According to DFT (PBEsol), SnSi7 in No. 115 has a Hill shear modulus of 52.50 GPa, a VRH Young's modulus of 129.8 GPa, an elastic constant C11 of 161.2 GPa, an elastic constant C12 of 30.11 GPa and an elastic constant C13 of 54.91 GPa.
At the MACE-MPA-0 (machine-learned potential) level, WSnS4 in I-4 shows a formation enthalpy of -0.3 eV/atom.
At the DFT (PBE) level, cubic SrTiO3 shows an a of 3.942 Å, a density of 4.972 g/cc and an average distance from each atom to its closest neighbor of 2.134 Å. Experiment gives it a = 3.904 Å (cubic perovskite) and a density of 5.116 g/cm³ (perovskite, cubic, 298 K, X-ray).
At the optB88-vdW level, MoReS2Se2 in No. 8 (ε_biax = +3% in the (100) plane, all other strains zero) shows a density of electronic states g(E) within roughly 0.2 eV on either side of the Fermi level of 0.523 states/eV per atom.